| compound | case | theory | remark | result |
|---|---|---|---|---|
| Ti(NMe2)4 adsorbed on bare cubic TaN(100), distorted | 0.65 intact molecules per nm² | r2SCAN+rVV10 | partly dissociated, with a bond stretched by over 18%; the thin slab distorts; the surface is metastable, as it has a lower form | shortest bond from adsorbate N to surface Ta 2.22 Å; shortest bond from adsorbate Ti to surface N 1.98 Å; largest change in Ti-N bond length on adsorption 0.378 Å; largest change in C-N bond length on adsorption 0.028 Å; largest change in C-H bond length on adsorption -0.012 Å |
| (CH3)2NH adsorbed on the clean Ta(110) surface | 0.81 intact molecules per nm² | vdW-DF2 | - | shortest bond from adsorbate N to surface Ta 2.44 Å |